Simulation summary

formula & case & theory & r_Mo–N (bond cleaved in the reaction) [Å] & Mayer bond index of the Mo-N bond that the reaction cleaves & r_H–N (bond cleaved in the reaction) [Å] & Mayer bond index of the H-N bond that the reaction cleaves & distance between the Mo and N atoms that become bonded in the reaction [Å] & Mo-N Mayer bond order (bond formed by the reaction) \\
\hline
reactant complex of the gas-phase reaction Mo(N(CH3)2)4 + cyclo[NHSiH2NHSiH2] → Mo(cyclo[NSiH2NHSiH2])(N(CH3)2)3 + HN(CH3)2 & singlet; second reactant: a molecular model of a silazane ring of two Si; surface modeled: silicon nitride & ωB97X-V & 2.16 & 0.55 & 1.01 & 0.90 & 2.38 & 0.33 \\